With harmonic transition-state theory on r2SCAN+rVV10//rev-vdW-DF2, we obtain for the reaction Ir(MeCp)(chd)* → Ir(chd)* + (MeCp)* on Ir(111) precovered with 5.6 CO per nm² (1.61 nm² cell, chd: 1,3-cyclohexadiene) (remark: the same calculation in rev-vdW-DF2 missed its lab check on clean surfaces' barriers; DFT didn't follow the whole path) a log10 of the reverse reaction rate per site in s⁻¹ at unit coverages and 300 °C of -20.2.

With harmonic transition-state theory on RPBE//rev-vdW-DF2, we obtain for the splitting of surface-bound SiH4 into surface-bound SiH3 and H on the Ni/Si-terminated (111) face of NiSi already carrying 2.6 PF3 adsorbates per square nanometer (1.16 nm² cell) a log10 of the reverse reaction rate per site in s⁻¹ at unit coverages and 300 °C of -0.5 and a log10 of the reactive sticking probability at 300 °C, assuming no blocking by the layer of -8.1.

With harmonic transition-state theory on optB88-vdW//rev-vdW-DF2, we obtain for the reaction HCOOH* → CHOH* + O* on Ru(10-15) precovered with 1.8 PhEt per nm² (1.69 nm² cell, PhEt: ethylbenzene) (remark: the same calculation in rev-vdW-DF2 missed its lab check on clean surfaces' barriers) a log10 of the reverse reaction rate per site in s⁻¹ at unit coverages and 300 °C of -0.2.